First-principles data

[rev-vdW-DF2] ZnGe2O3 (P4/nmm, #129): density of states within about 0.4 eV of the Fermi level = 0.108 states/eV per atom
[PW91] Mo9PtCoCu (P4mm): density of states within about 0.4 eV of the Fermi level = 0.849 states/eV per atom, spin polarisation near the Fermi level = -3.24 %, largest spin moment on one atom = 0.470 μB
[optB88-vdW] Ca3ZrOsO7 (I4mm): density of states within about 0.4 eV of the Fermi level = 0.280 states/eV per atom, largest spin moment on one atom = 0.013 μB
[DFT-PBE] Fe6SnGe2Si3 (P3m1, #156): density of states within about 0.4 eV of the Fermi level = 0.845 states/eV per atom, spin polarisation near the Fermi level = -59.95 %, largest spin moment on one atom = 1.168 μB